| Compound | System | Functional | Remark | Fragmentation energy at 0 K [eV] |
|---|---|---|---|---|
| gas-phase dissociation Ir(chd)⁺ → Ir⁺ + chd | chd: 1,3-cyclohexadiene | ωB97M-V//ωB97X-D3(BJ) | not checked against measurements; includes a large, rough spin-orbit shift; a ground state's spin is unsure | 4.97 |
| the gas-phase dissociation GeF2(OH)⁺ → GeF(OH)⁺ + F | - | ωB97M-V//ωB97X-D3(BJ) | not checked against measurements | 4.23 |
| reaction OCH₂CF₃⁺(g, rearranged) → CF₃CHO⁺(g) + H(g) | parent molecule: 2,2,2-trifluoroethoxyl radical | ωB97M-V//ωB97X-D3(BJ) | not checked against measurements | 4.28 |
| gas-phase dissociation Hhfac⁻ → CF3C(OH)CC(O)CF3⁻ + H | parent molecule: hexafluoroacetylacetone (enol) | ωB97M-V//ωB97X-D3(BJ) | not checked against measurements | 3.40 |
| gas-phase dissociation HfCpCl2⁺ → HfCpCl⁺ + Cl | - | ωB97M-V//ωB97X-D3(BJ) | not checked against measurements | 5.01 |
| gas-phase dissociation SnMe(NMe2)3⁺ → SnMe(NMe2)2⁺ + NMe2 | - | ωB97M-V//ωB97X-D3(BJ) | not checked against measurements | 1.59 |
| gas-phase dissociation Zr(NMe2)3⁺ → Zr(NMe2)2⁺ + NMe2 | - | ωB97M-V//ωB97X-D3(BJ) | not checked against measurements | 4.16 |
| the gas-phase dissociation GaCl2(NHtBu)⁻ → GaCl2⁻ + NHtBu | - | ωB97M-V//ωB97X-D3(BJ) | not checked against measurements | 1.51 |